With PET-MAD-S 1.6 (machine-learned potential), we obtain for monoclinic Al5As3Sb2 [Cm, #8] a v_t (polycrystal) of 2.973 km s⁻¹ and a Debye temperature from elastic constants of 334.4 K.

With PET-OMat-S (machine-learned potential), we obtain for rhombohedral ZrWTi2C4 [R-3m, #166] an elastic stiffness c44 of 193.9 GPa, an isotropic Poisson ratio (VRH) of 0.221, an aggregate compressional wave velocity V_P of 7.924 km s⁻¹, a v_t (polycrystal) of 4.742 km s⁻¹ and a Debye temperature from elastic constants of 704.1 K.